Relaxed structures from a DFT study of Pd on C's site in C (Fd-3m)

They can include metastable forms and reference structures, such as a clean host or a free molecule. Learned potentials proposed many of the starting structures, and made any amorphous part.

A periodic cell (C255Pd, charge +1, net moment 1 μB), relaxed in HSE06:
256
Lattice="-7.0907 7.0907 7.0907 7.0907 -7.0907 7.0907 7.0907 7.0907 -7.0907" pbc="T T T"
C 6.2 6.205 -6.201
C 7.084 5.322 -5.318
C 5.315 7.091 -5.315
C 6.2 4.433 -4.432
C 4.43 6.205 -4.43
C 3.546 3.546 -3.545
C 7.085 3.546 -3.547
C 5.316 5.318 -3.546
C 3.547 7.094 -3.544
C 2.663 2.661 -2.658
C 9.73 2.663 -2.656
C 4.431 4.431 -2.66
C 7.97 4.434 -2.663
C 2.664 6.211 -2.658
C 6.202 6.204 -2.662
C 4.432 7.978 -2.66
C 2.659 9.749 -2.66
C 3.546 1.773 -1.773
C 7.085 1.772 -1.772
C 5.317 3.539 -1.78
C 8.855 3.548 -1.771
C 1.783 3.552 -1.766
C 3.547 5.32 -1.774
C 7.089 5.314 -1.78
C 1.774 7.095 -1.772
C 5.318 7.09 -1.777
C 3.545 8.864 -1.774
C 10.59 1.771 -1.727
C 2.66 0.889 -0.886
C 6.2 0.886 -0.886
C 0.911 2.669 -0.858
C 4.431 2.658 -0.887
C 7.97 2.656 -0.884
C 2.665 4.436 -0.882
C 6.203 4.417 -0.901
C 0.89 6.214 -0.88
C 4.434 6.201 -0.892
C 2.658 7.98 -0.889
C 9.712 0.882 -0.849
C -0.002 0.002 0.004
C 3.544 0.004 -0.002
C 7.085 0 0.004
C 10.626 -0.005 0.016
C 1.783 1.775 0.012
C 5.316 1.772 0
C 8.844 1.771 0.018
C 3.547 3.544 0.002
C 7.089 3.538 -0.004
C 0.004 3.555 0.016
C 1.775 5.322 0.004
C 5.32 5.293 -0.026
C -0.001 7.096 0.004
C 3.545 7.091 -0.003
C 1.76 8.866 -0.011
C 6.212 6.154 0.836
C 2.652 -0.877 0.882
C 6.2 -0.883 0.887
C 9.743 -0.89 0.896
C 0.885 0.89 0.89
C 4.43 0.889 0.886
C 7.966 0.886 0.897
C 11.518 0.885 0.894
C -0.886 2.663 0.894
C 2.664 2.66 0.893
C 6.202 2.656 0.886
C 9.747 2.656 0.893
C 0.89 4.438 0.896
C 4.434 4.426 0.883
C 7.983 4.418 0.879
C -0.886 6.215 0.897
C 2.661 6.208 0.889
C 0.882 7.981 0.887
C 4.438 7.977 0.875
C 2.63 9.76 0.861
C 0.876 11.529 0.882
C 5.338 7.033 1.715
C 3.511 8.877 1.75
C 3.535 -1.757 1.768
C 7.088 -1.769 1.774
C 10.635 -1.775 1.777
C 1.768 0.006 1.773
C 5.315 0.003 1.773
C 8.859 0 1.778
C -0.001 1.775 1.776
C 3.547 1.774 1.775
C 7.085 1.772 1.777
C 10.634 1.772 1.777
C -1.772 3.546 1.777
C 1.774 3.546 1.777
C 5.318 3.542 1.771
C 8.867 3.538 1.774
C -0.001 5.322 1.778
C 3.545 5.316 1.773
C 7.102 5.294 1.76
C -1.772 7.096 1.777
C 1.768 7.092 1.774
C -0.004 8.866 1.773
C -1.775 10.634 1.775
C 1.756 10.646 1.768
C 9.751 -2.658 2.661
C 2.621 -2.622 2.655
C 6.198 -2.644 2.664
C 0.875 -0.876 2.658
C 4.427 -0.878 2.657
C 7.976 -0.883 2.663
C -0.889 0.889 2.66
C 2.657 0.89 2.659
C 6.202 0.888 2.661
C 9.748 0.886 2.662
C -2.657 2.656 2.662
C 0.886 2.66 2.661
C 4.432 2.658 2.66
C 7.976 2.656 2.66
C -0.887 4.433 2.662
C 2.658 4.43 2.661
C 6.207 4.423 2.655
C -2.657 6.204 2.66
C 0.882 6.205 2.663
C 4.438 6.193 2.659
C -0.889 7.979 2.661
C 2.644 7.982 2.664
C -2.659 9.749 2.66
C 0.878 9.754 2.657
C 3.499 -3.5 3.544
C 1.754 -1.754 3.544
C 5.314 -1.761 3.548
C 8.873 -1.76 3.547
C -0.005 0.005 3.544
C 3.544 0.005 3.544
C 7.09 0.003 3.547
C -1.773 1.772 3.546
C 1.772 1.774 3.545
C 5.318 1.773 3.545
C 8.863 1.772 3.547
C -3.539 3.539 3.546
C -0.003 3.544 3.546
C 3.545 3.544 3.545
C 7.091 3.542 3.545
C -1.773 5.318 3.547
C 1.76 5.308 3.547
C 5.319 5.31 3.544
C -3.542 7.09 3.545
C -0.004 7.091 3.547
C -1.774 8.863 3.545
C 1.761 8.867 3.548
C 7.113 -3.512 3.558
C 3.511 7.068 3.558
C 4.427 -2.64 4.435
C 8.002 -2.63 4.441
C 2.656 -0.88 4.428
C 6.205 -0.878 4.435
C 0.886 0.888 4.429
C 4.434 0.889 4.429
C 7.976 0.889 4.433
C -0.888 2.658 4.431
C 2.659 2.659 4.43
C 6.203 2.658 4.431
C -2.658 4.431 4.431
C 0.879 4.426 4.433
C 4.429 4.427 4.433
C 7.98 4.426 4.429
C -4.427 6.201 4.429
C -0.889 6.205 4.433
C 2.63 6.179 4.441
C 6.204 6.193 4.425
C -2.659 7.978 4.431
C 0.878 7.976 4.435
C -0.89 9.747 4.429
C 6.324 -4.263 4.6
C 4.263 7.857 4.6
C 3.542 -1.764 5.32
C 7.095 -1.757 5.328
C 1.776 0.002 5.311
C 5.319 0.005 5.319
C 0 1.773 5.314
C 3.551 1.773 5.311
C 7.087 1.774 5.316
C -1.774 3.546 5.317
C 1.77 3.543 5.317
C 5.317 3.544 5.318
C 8.861 3.544 5.316
C -3.545 5.32 5.316
C -0.005 5.316 5.319
C 3.538 5.307 5.325
C 7.09 5.316 5.317
C -5.316 7.091 5.317
C -1.775 7.094 5.316
C 1.756 7.086 5.328
C 7.113 -5.305 5.351
C 5.319 -3.5 5.363
C 5.304 7.068 5.351
C 6.199 -6.199 6.219
C 4.427 -4.428 6.223
C 2.659 -2.659 6.204
C 6.208 -2.622 6.241
C 0.892 -0.893 6.191
C 4.434 -0.88 6.207
C -0.883 0.883 6.196
C 2.673 0.887 6.19
C 6.204 0.89 6.205
C -2.661 2.661 6.2
C 0.889 2.657 6.199
C 4.432 2.659 6.203
C 7.97 2.66 6.198
C -4.437 4.436 6.198
C -0.89 4.432 6.202
C 2.654 4.425 6.209
C 6.201 4.43 6.205
C -2.661 6.211 6.198
C 0.876 6.2 6.21
C 4.421 6.179 6.233
C 5.314 -5.315 7.102
C 3.542 -3.543 7.099
C 1.776 -1.777 7.086
C 5.319 -1.754 7.109
C 0.011 -0.012 7.066
C 3.552 0.001 7.086
C -1.772 1.771 7.083
C 1.797 1.771 7.065
C 5.318 1.774 7.091
C -0.001 3.545 7.088
C 3.546 3.543 7.092
C 7.086 3.546 7.089
C -3.553 3.552 7.079
C -5.323 5.322 7.088
C -1.775 5.33 7.08
C 1.768 5.315 7.095
C 5.315 5.308 7.103
C 0.936 0.878 7.927
C 4.434 -2.656 7.983
C 2.672 -0.893 7.97
C 4.434 0.888 7.977
C -0.887 2.652 7.966
C 2.664 2.657 7.974
C 6.202 2.66 7.977
C 0.882 4.429 7.98
C 4.43 4.426 7.984
C -2.67 4.46 7.951
C 0.057 1.752 8.805
C -1.787 3.579 8.84
C 3.552 -1.777 8.865
C 1.796 -0.012 8.851
C 3.548 1.773 8.862
C 1.775 3.545 8.863
C -0.637 0.636 9.499
C -2.828 2.827 9.629
C 2.673 -2.673 9.75
C 0.936 -0.937 9.741
C 2.667 0.883 9.746
C 0.897 2.652 9.75
C 1.797 -1.798 10.634
C 0.057 -0.058 10.616
Pd -1.707 1.706 10.569
C 1.78 1.771 10.635
C 0.897 0.887 11.515
C 0.882 -0.883 13.293

A periodic cell (C255Pd), relaxed in r2SCAN:
256
Lattice="-7.1201 7.1201 7.1201 7.1201 -7.1201 7.1201 7.1201 7.1201 -7.1201" pbc="T T T"
C 7.113 5.346 -5.341
C 6.227 4.452 -4.45
C 4.451 6.232 -4.449
C 3.565 3.562 -3.558
C 7.115 3.562 -3.561
C 5.34 5.342 -3.56
C 3.567 7.127 -3.558
C 2.679 2.673 -2.667
C 9.771 2.671 -2.673
C 4.453 4.452 -2.669
C 8.002 4.455 -2.672
C 2.684 6.245 -2.669
C 6.228 6.232 -2.67
C 4.453 8.013 -2.669
C 2.672 9.788 -2.67
C 3.564 1.781 -1.779
C 7.115 1.779 -1.779
C 10.637 1.757 -1.755
C 1.8 3.572 -1.773
C 5.341 3.557 -1.783
C 8.893 3.56 -1.781
C 3.567 5.346 -1.778
C 7.118 5.338 -1.783
C 1.786 7.127 -1.778
C 5.341 7.121 -1.779
C 3.561 8.901 -1.779
C 2.676 0.893 -0.888
C 6.227 0.89 -0.89
C 9.753 0.883 -0.86
C 0.926 2.677 -0.86
C 4.452 2.67 -0.89
C 8.004 2.667 -0.888
C 6.23 4.441 -0.898
C 2.681 4.456 -0.885
C 0.896 6.241 -0.885
C 4.454 6.231 -0.889
C 2.67 8.014 -0.889
C 3.56 0.006 -0.002
C 7.114 0 0.003
C 10.671 -0.009 0.012
C 1.797 1.784 0.014
C 5.34 1.78 0
C 8.883 1.776 0.015
C 0.008 3.569 0.012
C 3.565 3.56 0.003
C 7.119 3.554 -0.002
C 1.784 5.345 0.004
C 5.344 5.323 -0.013
C -0.001 7.126 0.003
C 3.563 7.123 0.006
C 1.763 8.904 -0.014
C 2.663 -0.879 0.886
C 6.227 -0.884 0.889
C 9.785 -0.894 0.898
C 13.345 -0.89 0.89
C 0.889 0.894 0.89
C 4.45 0.892 0.891
C 8.001 0.89 0.899
C 11.568 0.888 0.891
C -0.888 2.672 0.891
C 2.679 2.67 0.899
C 6.229 2.667 0.891
C 9.79 2.666 0.89
C 4.452 4.444 0.889
C 8.016 4.439 0.886
C 0.894 4.454 0.898
C -0.89 6.239 0.899
C 2.672 6.232 0.895
C 6.236 6.193 0.861
C 0.884 8.013 0.889
C 4.455 8.016 0.893
C 2.633 9.797 0.861
C 0.878 11.576 0.886
C 3.547 -1.759 1.774
C 7.12 -1.773 1.782
C 10.682 -1.782 1.784
C 1.773 0.007 1.779
C 5.339 0.004 1.78
C 8.898 0.002 1.784
C 12.458 0.001 1.78
C -0.002 1.781 1.78
C 3.563 1.781 1.784
C 7.116 1.779 1.784
C 10.681 1.779 1.78
C -1.779 3.559 1.78
C 1.781 3.558 1.784
C 5.341 3.556 1.78
C 8.906 3.553 1.779
C -0.002 5.342 1.784
C 3.56 5.333 1.782
C 7.132 5.319 1.774
C -1.779 7.123 1.784
C 1.773 7.12 1.782
C 5.362 7.078 1.756
C -0.005 8.901 1.78
C 3.517 8.923 1.756
C -1.782 10.677 1.784
C 1.759 10.692 1.774
C 6.231 -2.651 2.673
C 9.798 -2.665 2.673
C 2.622 -2.623 2.669
C 0.875 -0.875 2.67
C 4.446 -0.88 2.668
C 8.014 -0.882 2.673
C -0.894 0.893 2.67
C 2.668 0.893 2.67
C 6.229 0.892 2.672
C 9.792 0.891 2.671
C -2.667 2.667 2.67
C 0.887 2.668 2.671
C 4.451 2.668 2.672
C 8.012 2.667 2.67
C -0.892 4.448 2.671
C 2.665 4.442 2.673
C 6.233 4.44 2.668
C -2.667 6.228 2.67
C 0.882 6.225 2.673
C 4.448 6.211 2.674
C -0.893 8.011 2.672
C 2.651 8.008 2.674
C -2.668 9.789 2.672
C 0.88 9.793 2.668
C 3.504 -3.504 3.545
C 7.175 -3.504 3.576
C 1.754 -1.755 3.558
C 5.34 -1.768 3.561
C 8.925 -1.755 3.563
C -0.008 0.007 3.559
C 3.558 0.005 3.559
C 7.122 0.005 3.562
C -1.78 1.78 3.56
C 1.778 1.78 3.561
C 5.34 1.78 3.561
C 8.902 1.78 3.561
C -3.553 3.553 3.559
C -0.008 3.553 3.562
C 3.558 3.555 3.562
C 7.122 3.555 3.559
C -1.78 5.338 3.561
C 1.754 5.315 3.564
C 5.34 5.328 3.561
C -3.555 7.118 3.559
C -0.005 7.118 3.562
C 3.504 7.064 3.576
C -1.78 8.9 3.561
C 1.767 8.9 3.561
C 4.448 -2.651 4.447
C 2.665 -0.882 4.448
C 0.887 0.891 4.45
C 4.451 0.892 4.449
C 6.229 2.668 4.449
C -2.669 4.448 4.45
C 8.014 4.442 4.448
C -4.443 6.225 4.448
C 6.231 6.211 4.448
C -2.668 8.011 4.449
C -0.893 9.789 4.449
C 8.057 -2.623 4.452
C 6.233 -0.88 4.453
C 8.012 0.893 4.451
C -0.894 2.667 4.451
C 2.668 2.667 4.451
C 0.875 4.435 4.451
C 4.446 4.44 4.453
C -0.894 6.228 4.451
C 2.622 6.183 4.452
C 0.88 8.007 4.453
C 6.429 -4.251 4.603
C 4.25 7.81 4.604
C 3.56 -1.773 5.339
C 7.132 -1.759 5.347
C 1.781 0.002 5.337
C 5.341 0.004 5.341
C -0.002 1.779 5.341
C 3.563 1.779 5.337
C 7.116 1.781 5.337
C -1.782 3.559 5.341
C 1.773 3.553 5.342
C 5.339 3.556 5.341
C 8.898 3.558 5.337
C -3.559 5.342 5.337
C -0.008 5.334 5.342
C 3.547 5.319 5.347
C 7.12 5.333 5.339
C -5.334 7.12 5.339
C -1.782 7.123 5.337
C 1.759 7.108 5.347
C 7.162 -5.318 5.365
C 5.362 -3.518 5.365
C 5.317 7.078 5.366
C 6.224 -6.224 6.228
C 4.455 -4.456 6.228
C 2.672 -2.672 6.226
C 0.894 -0.894 6.223
C 4.452 -0.884 6.232
C -0.888 0.888 6.23
C 2.679 0.89 6.222
C 6.229 0.892 6.23
C -2.672 2.672 6.23
C 0.889 2.666 6.231
C 4.45 2.667 6.23
C 8.001 2.67 6.222
C -0.895 4.449 6.231
C 2.663 4.439 6.235
C 6.227 4.444 6.232
C -4.455 4.454 6.223
C -2.67 6.239 6.222
C 0.878 6.224 6.235
C 6.236 -2.633 6.26
C 4.443 6.193 6.26
C 5.34 -5.34 7.119
C 3.563 -3.563 7.115
C 1.784 -1.785 7.117
C 5.344 -1.763 7.135
C 0.008 -0.009 7.109
C 3.565 0 7.118
C -1.78 1.78 7.122
C 1.797 1.776 7.107
C 5.34 1.78 7.121
C -3.569 3.569 7.109
C -0.003 3.557 7.126
C 3.56 3.554 7.123
C 7.114 3.56 7.118
C -5.345 5.345 7.117
C 1.775 5.335 7.124
C 5.336 5.323 7.135
C -1.784 5.357 7.106
C 4.454 -2.671 8.01
C 2.681 -0.896 8.006
C 0.926 0.883 7.981
C 4.452 0.89 8.011
C -0.896 2.664 8.013
C 2.676 2.667 8.009
C 6.227 2.67 8.011
C 0.888 4.448 8.015
C 4.45 4.441 8.019
C -2.677 4.487 7.981
C 3.567 -1.786 8.899
C 1.8 -0.012 8.894
C 0.042 1.758 8.876
C 3.564 1.779 8.9
C -1.803 3.602 8.876
C 1.787 3.56 8.902
C -0.691 0.691 9.638
C -2.87 2.87 9.637
C 2.684 -2.685 9.79
C 0.937 -0.937 9.789
C 2.679 0.886 9.789
C 0.909 2.672 9.794
C 1.805 -1.805 10.678
C 0.055 -0.056 10.665
Pd -1.781 1.78 10.681
C 1.792 1.78 10.681
C 0.909 0.888 11.568
C 0.888 -0.888 13.346
C -0.003 0.003 14.236

A periodic cell (C255Pd), relaxed in HSE06:
256
Lattice="-7.0907 7.0907 7.0907 7.0907 -7.0907 7.0907 7.0907 7.0907 -7.0907" pbc="T T T"
C 7.083 5.324 -5.319
C 6.201 4.434 -4.432
C 4.433 6.207 -4.431
C 3.55 3.547 -3.544
C 7.085 3.547 -3.546
C 5.318 5.32 -3.545
C 3.553 7.098 -3.544
C 2.668 2.662 -2.657
C 9.731 2.661 -2.662
C 4.434 4.434 -2.658
C 7.969 4.436 -2.661
C 2.674 6.219 -2.658
C 6.202 6.207 -2.659
C 4.435 7.98 -2.658
C 2.661 9.748 -2.659
C 3.549 1.774 -1.772
C 7.086 1.772 -1.772
C 5.319 3.542 -1.776
C 8.856 3.546 -1.773
C 1.792 3.557 -1.767
C 3.552 5.324 -1.771
C 7.088 5.317 -1.775
C 1.778 7.098 -1.771
C 5.319 7.092 -1.772
C 3.546 8.865 -1.772
C 10.593 1.752 -1.747
C 2.664 0.889 -0.885
C 6.202 0.887 -0.886
C 9.713 0.88 -0.857
C 0.922 2.665 -0.857
C 4.434 2.659 -0.886
C 7.971 2.656 -0.885
C 2.67 4.438 -0.881
C 6.204 4.423 -0.894
C 0.892 6.215 -0.881
C 4.436 6.205 -0.885
C 2.659 7.981 -0.885
C 3.545 0.005 -0.002
C 7.085 0 0.003
C 10.627 -0.008 0.011
C 1.789 1.776 0.014
C 5.318 1.773 0
C 8.846 1.769 0.014
C 3.55 3.545 0.003
C 7.09 3.54 -0.002
C 0.008 3.553 0.011
C 1.777 5.322 0.004
C 5.321 5.301 -0.014
C -0.001 7.096 0.003
C 3.548 7.094 0.005
C 1.755 8.867 -0.014
C 2.652 -0.875 0.882
C 6.201 -0.881 0.885
C 9.745 -0.891 0.893
C 13.29 -0.886 0.886
C 0.885 0.891 0.886
C 4.432 0.889 0.887
C 7.968 0.886 0.895
C 11.52 0.884 0.887
C -0.885 2.661 0.887
C 2.667 2.659 0.895
C 6.204 2.657 0.887
C 9.75 2.655 0.886
C 0.89 4.436 0.893
C 4.434 4.426 0.885
C 7.983 4.421 0.882
C -0.887 6.213 0.895
C 2.66 6.206 0.891
C 6.21 6.168 0.857
C 0.88 7.979 0.885
C 4.437 7.982 0.891
C 2.622 9.756 0.857
C 0.875 11.529 0.882
C 5.338 7.048 1.748
C 3.502 8.884 1.748
C 3.533 -1.753 1.767
C 7.091 -1.765 1.774
C 10.638 -1.774 1.776
C 1.766 0.007 1.771
C 5.317 0.004 1.773
C 8.862 0.002 1.776
C 12.407 0.001 1.772
C -0.002 1.774 1.772
C 3.548 1.774 1.777
C 7.087 1.772 1.777
C 10.637 1.771 1.772
C -1.772 3.544 1.772
C 1.774 3.543 1.776
C 5.319 3.541 1.773
C 8.869 3.538 1.771
C -0.003 5.319 1.776
C 3.544 5.311 1.774
C 7.102 5.298 1.767
C -1.772 7.094 1.777
C 1.765 7.09 1.774
C -0.005 8.864 1.773
C -1.774 10.633 1.777
C 1.752 10.648 1.767
C 9.757 -2.654 2.662
C 2.611 -2.612 2.658
C 6.206 -2.641 2.662
C 0.871 -0.871 2.659
C 4.428 -0.877 2.657
C 7.981 -0.879 2.662
C -0.89 0.89 2.659
C 2.656 0.889 2.659
C 6.203 0.888 2.661
C 9.752 0.888 2.66
C -2.656 2.656 2.659
C 0.883 2.657 2.66
C 4.432 2.657 2.661
C 7.979 2.656 2.659
C -0.888 4.429 2.66
C 2.654 4.424 2.662
C 6.207 4.422 2.657
C -2.656 6.202 2.659
C 0.878 6.199 2.662
C 4.429 6.186 2.662
C -0.889 7.978 2.661
C 2.64 7.975 2.662
C -2.657 9.749 2.661
C 0.877 9.753 2.657
C 3.487 -3.488 3.533
C 5.318 -1.76 3.546
C 1.746 -1.747 3.543
C 8.889 -1.747 3.548
C -0.008 0.008 3.545
C 3.543 0.005 3.545
C 7.092 0.005 3.547
C -1.773 1.773 3.546
C 1.77 1.773 3.546
C 5.318 1.773 3.546
C 8.865 1.773 3.546
C -3.538 3.538 3.544
C -0.008 3.538 3.547
C 3.543 3.54 3.547
C 7.092 3.54 3.545
C -1.773 5.316 3.546
C 1.746 5.292 3.548
C 5.318 5.306 3.546
C -3.541 7.088 3.545
C -0.005 7.088 3.547
C -1.773 8.863 3.546
C 1.76 8.863 3.546
C 7.148 -3.488 3.558
C 3.487 7.033 3.558
C 4.429 -2.641 4.429
C 8.024 -2.612 4.433
C 2.654 -0.879 4.43
C 6.207 -0.877 4.434
C 0.884 0.888 4.432
C 4.432 0.888 4.43
C 7.979 0.889 4.432
C -0.89 2.656 4.432
C 2.656 2.656 4.432
C 6.203 2.657 4.43
C -2.658 4.429 4.432
C 0.871 4.417 4.433
C 4.428 4.422 4.434
C 7.981 4.424 4.43
C -4.424 6.199 4.43
C -0.89 6.202 4.432
C 2.611 6.157 4.433
C 6.206 6.186 4.429
C -2.657 7.978 4.43
C 0.877 7.974 4.434
C -0.889 9.749 4.43
C 6.403 -4.233 4.582
C 4.232 7.778 4.583
C 7.133 -5.297 5.343
C 5.338 -3.502 5.343
C 3.544 -1.765 5.318
C 7.102 -1.753 5.324
C 1.774 0.002 5.315
C 5.319 0.004 5.318
C -0.002 1.771 5.319
C 3.548 1.771 5.314
C 7.087 1.774 5.314
C -1.774 3.544 5.319
C 1.766 3.538 5.32
C 5.317 3.541 5.318
C 8.862 3.543 5.315
C -3.544 5.319 5.315
C -0.007 5.312 5.32
C 3.533 5.298 5.324
C 7.091 5.311 5.318
C 5.297 7.047 5.343
C -5.311 7.09 5.318
C -1.774 7.094 5.314
C 1.752 7.079 5.324
C 6.198 -6.199 6.2
C 4.437 -4.437 6.2
C 2.66 -2.661 6.2
C 6.21 -2.623 6.234
C 0.89 -0.891 6.198
C 4.434 -0.881 6.206
C -0.885 0.884 6.204
C 2.667 0.886 6.197
C 6.204 0.889 6.204
C -2.661 2.661 6.204
C 0.885 2.655 6.205
C 4.432 2.657 6.204
C 7.968 2.659 6.197
C -4.436 4.436 6.198
C -0.891 4.431 6.205
C 2.652 4.42 6.209
C 6.201 4.426 6.206
C -2.659 6.213 6.197
C 0.875 6.198 6.209
C 4.425 6.168 6.234
C 5.318 -5.318 7.089
C 3.548 -3.548 7.086
C 1.777 -1.777 7.088
C 5.321 -1.756 7.105
C 0.008 -0.008 7.08
C 3.55 0 7.088
C -1.773 1.773 7.093
C 1.789 1.769 7.077
C 5.318 1.773 7.091
C -0.003 3.542 7.096
C 3.545 3.54 7.094
C 7.085 3.545 7.088
C -3.554 3.553 7.08
C -5.323 5.322 7.088
C -1.777 5.335 7.077
C 1.768 5.314 7.094
C 5.314 5.301 7.105
C 0.922 0.88 7.948
C -2.666 4.468 7.948
C 4.436 -2.66 7.977
C 2.67 -0.893 7.972
C 4.434 0.887 7.978
C -0.892 2.654 7.981
C 2.664 2.656 7.976
C 6.202 2.659 7.978
C 0.884 4.43 7.982
C 4.431 4.423 7.985
C 0.043 1.752 8.839
C -1.794 3.588 8.839
C 3.552 -1.779 8.862
C 1.792 -0.012 8.858
C 3.549 1.772 8.864
C 1.78 3.546 8.864
C -0.688 0.687 9.6
C -2.859 2.858 9.599
C 2.674 -2.674 9.749
C 0.933 -0.934 9.749
C 2.668 0.883 9.748
C 0.904 2.661 9.753
C 1.798 -1.799 10.634
C 0.057 -0.058 10.624
Pd -1.774 1.773 10.636
C 1.785 1.773 10.636
C 0.904 0.884 11.52
C 0.884 -0.885 13.291
C -0.003 0.003 14.177
